F in place of one Ti atom 2.2 Å below the TiN(100) surface (off-site relaxation of F) was studied in rev-vdW-DF2 (remark: this method missed its lab check on pure metals; metastable, as a structure with a displaced host atom lies lower; reference state: run without spin, though it may be magnetic), where its energy of segregation from the corresponding site 4.2 Å deep to this site (negative if favorable) equals -0.80 eV.
Within r2SCAN, Bi on Ta's site at the top of the slip by 1/2[1-11] on (110) in Ta [No. 229] (remark: not checked against measurements) is found to have a ΔE$_{seg}$ (site adjacent to the fault plane, nearest position, negative = segregation favored) of -0.122 eV and a change in fault energy per 1% of sites, estimated for a dilute random solid solution of 9.7 mJ/m².
Within r2SCAN, Se on Ru's site at the coherent twin boundary on (111) in Ru [No. 225] (remark: not checked against measurements; the reference site may not be converged) is found to have a ΔE$_{seg}$ (site adjacent to the fault plane, nearest position, negative = segregation favored) of 0.318 eV and an E$_{seg}$ at the most stable site near the fault, negative for binding of -0.003 eV.
Within HSE06 on r²SCAN geometries, Sb on N's site at the I1 stacking fault on (0001) in AlN [No. 186] (q = 0) (remark: not checked against measurements) is found to have a ΔE$_{seg}$ (site adjacent to the fault plane, nearest position, negative = segregation favored) of -0.343 eV.
one germanium atom incorporated on the cobalt sublattice of CoSi at 0.1 Å below the Co/Si-terminated (100) face was studied in rev-vdW-DF2 (remark: this method missed its lab check on pure metals), where its energy of segregation from the corresponding site 4.3 Å deep to this site (negative if favorable) equals -3.16 eV.
the Cu_Si defect 3.1 Å beneath the Ni-terminated (100) surface of δ-Ni$_2$Si (cell edges b₀ < a₀ < c₀) was studied in rev-vdW-DF2 (remark: this method missed its lab check on pure metals), where its energy of segregation from the corresponding site 3.5 Å deep to this site (negative if favorable) equals 0.18 eV.
Within PBEsol on rescaled r²SCAN geometries (VASP), Si on Sb's site at the intrinsic stacking fault on (111) in InSb [No. 216] (q = -1) (remark: not checked against measurements; uncertain by about 0.005 eV from the potential step across the fault) is found to have a dopant segregation energy at the site closest to the fault plane, taken from the side of the polar fault with the lower dopant energy, negative values meaning segregation is favored of 0.040 eV and a dopant segregation energy at the most favorable site near the fault, taken from the side of the polar fault with the lower dopant energy, negative values meaning segregation is favored of 0.012 eV.
In in place of one Al atom 1.1 Å below the Al-terminated Al3Ti(110) surface was studied in rev-vdW-DF2 (remark: this method missed its lab check on pure metals; reference state: not fully relaxed), where its energy of segregation from the corresponding site 4.0 Å deep to this site (negative if favorable) equals -0.39 eV.
Within r²SCAN (VASP), Cd on In's site at the intrinsic stacking fault on (111) in AsIn [No. 216] (q = -1) (remark: not checked against measurements; uncertain by about 0.005 eV from the potential step across the fault) is found to have a dopant segregation energy at the site closest to the fault plane, taken from the side of the polar fault with the lower dopant energy, negative values meaning segregation is favored of 0.022 eV and a dopant segregation energy at the most favorable site near the fault, taken from the side of the polar fault with the lower dopant energy, negative values meaning segregation is favored of 0.003 eV.
Within r²SCAN+rVV10 on rescaled rev-vdW-DF2 geometries, C substituting for one Si atom in the outermost atomic layer of Si-terminated NiSi$_2$(111) (off-site relaxation of C) (remark: the same calculation in rev-vdW-DF2 missed its lab check on pure metals; reference state: a whole plane shifted sideways, so it may depend on the slab's size) is found to have an energy of segregation from the corresponding site 4.6 Å deep to this site (negative if favorable) of -0.58 eV.
B on Si's site at the single Shockley stacking fault (4,2) on (0001) in CSi [No. 186] (6H, Zhdanov sequence towards the Si face, q = -1) was studied in PBEsol on r²SCAN geometries (remark: not checked against measurements), where its dopant segregation energy at the site closest to the fault plane, taken from the side of the polar fault with the lower dopant energy, negative values meaning segregation is favored equals -0.015 eV and its dopant segregation energy at the most favorable site near the fault, taken from the side of the polar fault with the lower dopant energy, negative values meaning segregation is favored equals -0.040 eV.
W on Ir's site at the antiphase boundary on (110) in AlIr [No. 221] (1/2[1$\bar{1}$1] shift, after a sideways translation away from the ideal geometry) was studied in RPBE on r²SCAN geometries (remark: not checked against measurements; the reference site may not be converged; the guest's magnetic state differs between sites), where its ΔE$_{seg}$ (site adjacent to the fault plane, nearest position, negative = segregation favored) equals 0.086 eV.
Within r2SCAN, Sn on Rh's site at the top of the slip by 1/6[11-2] on (111) in Rh [Fm-3m] (remark: not checked against measurements) is found to have a ΔE$_{seg}$ (site adjacent to the fault plane, nearest position, negative = segregation favored) of -0.170 eV and a change in fault energy per 1% of sites, estimated for a dilute random solid solution of -10.2 mJ/m².
O on N's site at the prismatic stacking fault on (11-20) in GaN [No. 186] (displacement vector 1/2[1$\bar{1}$01], charge state +1) was studied in r2SCAN (remark: not checked against measurements), where its ΔE$_{seg}$ (site adjacent to the fault plane, nearest position, negative = segregation favored) equals -0.319 eV.
Within HSE06 on r²SCAN geometries, interstitial Na at the intrinsic stacking fault on (111) in CdTe [No. 216] (q = +1) (remark: not checked against measurements) is found to have a minimum segregation energy over sites in the planar fault, for the side of the polar fault on which the defect has the lower energy, negative if bound to the fault of -0.163 eV.
Within PBEsol on r²SCAN geometries, As on Cu's site at the coherent twin boundary on (111) in Cu [No. 225] (remark: not checked against measurements) is found to have a ΔE$_{seg}$ (site adjacent to the fault plane, nearest position, negative = segregation favored) of -0.076 eV.
Ca on Ag's site at the top of the slip by 1/6[11-2] on (111) in Ag [No. 225] was studied in RPBE on r²SCAN geometries (remark: not checked against measurements), where its ΔE$_{seg}$ (site adjacent to the fault plane, nearest position, negative = segregation favored) equals -0.078 eV.
Within r2SCAN, Si on Ir's site at the coherent twin boundary on (111) in Ir [No. 225] (remark: not checked against measurements) is found to have a ΔE$_{seg}$ (site adjacent to the fault plane, nearest position, negative = segregation favored) of -0.093 eV and an E$_{seg}$ at the most stable site near the fault, negative for binding of -0.118 eV.
Within RPBE on rescaled r²SCAN geometries (VASP), Be on Al's site at the intrinsic stacking fault on (111) in Al [No. 225] (remark: not checked against measurements) is found to have a ΔE$_{seg}$ (site adjacent to the fault plane, nearest position, negative = segregation favored) of 0.054 eV and an E$_{seg}$ at the most stable site near the fault, negative for binding of -0.013 eV.
Co on Au's site at the coherent twin boundary on (111) in Au [No. 225] was studied in RPBE on r²SCAN geometries (remark: not checked against measurements; an electronic state is unsure), where its ΔE$_{seg}$ (site adjacent to the fault plane, nearest position, negative = segregation favored) equals 0.050 eV and its E$_{seg}$ at the most stable site near the fault, negative for binding equals 0.015 eV.
Within BEEF-vdW on rescaled rev-vdW-DF2 geometries, one N-for-Al substitution 2.9 Å deep in NiAl(100) with Al termination (off-site relaxation of N) (remark: the same calculation in rev-vdW-DF2 missed its lab check on pure metals; run without spin, though it may be magnetic; a host atom moved far off its site; metastable, as a structure with a displaced host atom lies lower; reference state: run without spin, though it may be magnetic) is found to have an energy of segregation from the corresponding site 5.7 Å deep to this site (negative if favorable) of -1.17 eV.
Within RPBE on rescaled rev-vdW-DF2 geometries, O in place of one Ta atom 0.6 Å below the N-terminated ε-TaN(10-11) surface (O relaxes off the site) (remark: the same calculation in rev-vdW-DF2 missed its lab check on pure metals; metastable, as the impurity lies over 1 eV lower away from the site; reference state: metastable, as a structure with a displaced host atom lies over 1 eV lower) is found to have an energy of segregation from the corresponding site 3.7 Å deep to this site (negative if favorable) of -2.38 eV.
Ta substituting for one Si atom in the outermost atomic layer of Si-terminated IrSi(011) (cell edges b₀ < a₀ < c₀) was studied in r²SCAN+rVV10 on rescaled rev-vdW-DF2 geometries (remark: the same calculation in rev-vdW-DF2 missed its lab check on pure metals; reference state: a whole plane shifted sideways, so it may depend on the slab's size), where its energy of segregation from the corresponding site 4.5 Å deep to this site (negative if favorable) equals 0.43 eV.
Within PBEsol on r²SCAN geometries, Hf on Mo's site at the coherent twin boundary on (112) in Mo [No. 229] (remark: not checked against measurements) is found to have a ΔE$_{seg}$ (site adjacent to the fault plane, nearest position, negative = segregation favored) of -0.018 eV.
Within HSE06 on r²SCAN geometries (VASP), Te on P's site at the antiphase boundary on (110) in GaP [No. 216] (after in-plane rigid-body translation from the ideal configuration, in the +1 charge state) (remark: not checked against measurements; the reference site may not be converged) is found to have a ΔE$_{seg}$ (site adjacent to the fault plane, nearest position, negative = segregation favored) of 0.292 eV and an E$_{seg}$ at the most stable site near the fault, negative for binding of -0.013 eV.
Within RPBE on r²SCAN geometries, B on Si's site at the stacking fault on (110) in MoSi$_2$ [No. 139] (displacement vector 1/4[1$\bar{1}$1]) (remark: not checked against measurements) is found to have a ΔE$_{seg}$ (site adjacent to the fault plane, nearest position, negative = segregation favored) of -0.220 eV.
Within r²SCAN+rVV10 on rescaled rev-vdW-DF2 geometries, substitutional Hf at the Si site 1.4 Å below the Si-terminated (011) surface of MnP-type RhSi (cell edges b₀ < a₀ < c₀) (remark: the same calculation in rev-vdW-DF2 missed its lab check on pure metals; a whole plane shifted sideways, so it may depend on the slab's size; reference state: a whole plane shifted sideways, so it may depend on the slab's size) is found to have an energy of segregation from the corresponding site 4.2 Å deep to this site (negative if favorable) of -0.11 eV.
Within HSE06 on r²SCAN geometries (VASP), Te on Si's site at the intrinsic stacking fault on (111) in Si [No. 227] (q = 0) (remark: not checked against measurements) is found to have a ΔE$_{seg}$ (site adjacent to the fault plane, nearest position, negative = segregation favored) of -0.173 eV.
Si on Al's site at the intrinsic stacking fault on (111) in AlSb [No. 216] (q = +1) was studied in PBEsol on rescaled r²SCAN geometries (VASP) (remark: not checked against measurements; uncertain by about 0.005 eV from the potential step across the fault), where its dopant segregation energy at the site closest to the fault plane, taken from the side of the polar fault with the lower dopant energy, negative values meaning segregation is favored equals 0.009 eV and its dopant segregation energy at the most favorable site near the fault, taken from the side of the polar fault with the lower dopant energy, negative values meaning segregation is favored equals 0.001 eV.
Sc on In's site at the antiphase boundary on (110) in InP [No. 216] (after in-plane rigid-body translation from the ideal configuration, in the 0 charge state) was studied in PBEsol on r²SCAN geometries (remark: not checked against measurements), where its ΔE$_{seg}$ (site adjacent to the fault plane, nearest position, negative = segregation favored) equals 0.712 eV and its E$_{seg}$ at the most stable site near the fault, negative for binding equals -0.066 eV.
Within r2SCAN, Pd on Al's site at the superlattice intrinsic stacking fault on (111) in Al$_3$Sc [No. 221] (displacement vector 1/3[$\bar{1}$$\bar{1}$2]) (remark: not checked against measurements; the reference site may not be converged) is found to have a ΔE$_{seg}$ (site adjacent to the fault plane, nearest position, negative = segregation favored) of -0.193 eV and a change in fault energy per 1% of sites, estimated for a dilute random solid solution of -7.5 mJ/m².
Si on Ga's site at the extrinsic stacking fault on (111) in AsGa [No. 216] (q = +1) was studied in PBEsol on rescaled r²SCAN geometries (VASP) (remark: not checked against measurements; uncertain by about 0.005 eV from the potential step across the fault), where its dopant segregation energy at the site closest to the fault plane, taken from the side of the polar fault with the lower dopant energy, negative values meaning segregation is favored equals -0.017 eV.